LAK run on NbHfCN (space group R3m) finished: density of states within about 0.4 eV of the Fermi level = 0.307 states/eV per atom
LDA run on AlRu2Mo (space group Fm-3m), indium replacing aluminum, 1 of 8 replaced finished: density of states within about 0.4 eV of the Fermi level = 0.776 states/eV per atom
PBE run on PbSi4Ge5 (space group I-4m2) finished: density of states within about 0.4 eV of the Fermi level = 0.104 states/eV per atom
PBE run on L12 Zn3Nb (space group Pm-3m) finished: density of states within about 0.4 eV of the Fermi level = 0.351 states/eV per atom
PBEsol run on TaScLiS4 (space group P2/m), chlorine replacing sulfur (5-fold site), Cl doping level: 12.5% finished: density of states within about 0.4 eV of the Fermi level = 0.255 states/eV per atom
PBEsol run on Ni2Fe6AsP3 (space group Pm) finished: density of states within about 0.4 eV of the Fermi level = 0.722 states/eV per atom, spin polarisation near the Fermi level = -45.41 %, largest spin moment on one atom = 1.645 μB, energy of mixing from Fe3NiP2 and Fe3NiAs2 in the Pmn21 structure = 4.118 meV/atom
GFN1-xTB (tight binding) run on MoTiS4 (space group P-6m2), niobium replacing molybdenum, 1 of 4 replaced finished: density of states within about 0.4 eV of the Fermi level = 0.691 states/eV per atom
PBE+D3(BJ) run on ZrSnTe4 (space group P-3m1), Ga substituting for Sn, 1 in 4 finished: density of states within about 0.4 eV of the Fermi level = 0.434 states/eV per atom
PBE run on Ti4CN3 (space group Pmmm), chlorine replacing nitrogen (site 2 of 2), Cl doping level: 8.33% finished: density of states within about 0.4 eV of the Fermi level = 0.416 states/eV per atom
PBEsol run on ordered LaMg0.75Zn0.25 (space group Im-3m), neutral lanthanum vacancy, 32-atom supercell finished: density of states within about 0.4 eV of the Fermi level = 1.007 states/eV per atom
LDA run on NbTiBa2O6 (space group P4/mmm) finished: density of states within about 0.4 eV of the Fermi level = 0.222 states/eV per atom
PBE run on RuZrSr2O6 (space group C2/m) finished: density of states within about 0.4 eV of the Fermi level = 0.204 states/eV per atom, spin polarisation near the Fermi level = -54.00 %, largest spin moment on one atom = 1.424 μB
PBE+D3(BJ) run on CuSr2O2Br2 (space group I4/mmm), sulfur replacing bromine, 1 of 10 replaced finished: density of states within about 0.4 eV of the Fermi level = 0.177 states/eV per atom
PBE run on HfWN2 (space group P-6m2), Pb substituting for Hf, 1 in 9 (remark: doubtful) finished: density of states within about 0.4 eV of the Fermi level = 0.093 states/eV per atom
PBEsol run on ordered Zr0.5Ti0.5Si2 (space group F222), tungsten replacing titanium, W doping level: 25% finished: density of states within about 0.4 eV of the Fermi level = 0.279 states/eV per atom
PBEsol run on SnGeSb2 (space group R3m), Se substituting for Sb (next to 1 Ge and 3 Sn), 6.25% Se finished: density of states within about 0.4 eV of the Fermi level = 0.345 states/eV per atom
PBE run on Ta2AsP (space group Imm2), Se substituting for P, 20% Se (remark: doubtful: the average over energy may be far from the value at the Fermi level itself, and can even change the other way) finished: density of states within about 0.4 eV of the Fermi level = 0.243 states/eV per atom
r2SCAN run on In2CuAgPd3Ni (space group Pm) finished: density of states within about 0.4 eV of the Fermi level = 0.426 states/eV per atom, energy of mixing from Ni4AgCuIn2 and Pd4AgCuIn2 in the Pm structure = 14.62 meV/atom
GFN1-xTB (tight binding) run on Ge2Si7C (space group Cm), neutral germanium on the silicon site (site 5 of 7), 30-atom supercell finished: density of states within about 0.4 eV of the Fermi level = 0.152 states/eV per atom
LDA run on NiPd2RuGe2 (space group P-4m2), neutral germanium vacancy, 24-atom supercell finished: density of states within about 0.4 eV of the Fermi level = 0.707 states/eV per atom
PBEsol run on InBiH6 (space group P4/mmm), neutral lithium interstitial, 32-atom supercell (remark: doubtful) finished: density of states within about 0.4 eV of the Fermi level = 0.071 states/eV per atom
PBE+D3(BJ) run on GeSSe (space group P-3m1), hafnium replacing germanium (next to 6 S), 1 of 8 replaced finished: density of states within about 0.4 eV of the Fermi level = 0.238 states/eV per atom
r2SCAN run on Th2GaH4 (space group I4/mcm), Si substituting for Ga, 1 in 6 (remark: doubtful: the average over energy may be far from the value at the Fermi level itself, and can even change the other way) finished: density of states within about 0.4 eV of the Fermi level = 0.237 states/eV per atom
r2SCAN run on Zn2NiCuS8 (space group P-1) finished: density of states within about 0.4 eV of the Fermi level = 0.373 states/eV per atom, energy of mixing from NiZnS4 and CuZnS4 in the P21/c structure = -4.171 meV/atom
PBE run on NbVCN (space group P3m1), lead replacing niobium, Pb doping level: 11.1% finished: density of states within about 0.4 eV of the Fermi level = 0.484 states/eV per atom
PBE run on ordered Hf2Al0.75Ga0.25 (space group P422) finished: density of states within about 0.4 eV of the Fermi level = 0.978 states/eV per atom, energy of mixing from Hf2Ga and Hf2Al in the I4/mcm structure = -1.260 meV/atom
PBE run on Mg7V (space group Fm-3m), Na substituting for Mg (next to 12 Mg), 3.57% Na (remark: not the ground state) finished: density of states within about 0.4 eV of the Fermi level = 0.640 states/eV per atom, spin polarisation near the Fermi level = 4.54 %, net spin moment of the cell = 11.03 μB, largest spin moment on one atom = 2.563 μB
optB86b-vdW run on Hf2CO (space group R-3m) finished: density of states within about 0.4 eV of the Fermi level = 0.272 states/eV per atom
PBEsol run on Nb2CaBaO6 (space group P4mm), strontium replacing calcium, 1 of 4 replaced finished: density of states within about 0.4 eV of the Fermi level = 0.271 states/eV per atom
PBE run on Ti2HfCN2 (space group Imm2), neutral Hf vacancy, 30-atom cell finished: density of states within about 0.4 eV of the Fermi level = 0.275 states/eV per atom
PBEsol run on rock salt vanadium(IV) carbide (space group Fm-3m), neutral oxygen interstitial, 32-atom supercell finished: density of states within about 0.4 eV of the Fermi level = 0.465 states/eV per atom
r2SCAN run on gold (Au) finished: density of states within about 0.4 eV of the Fermi level = 0.281 states/eV per atom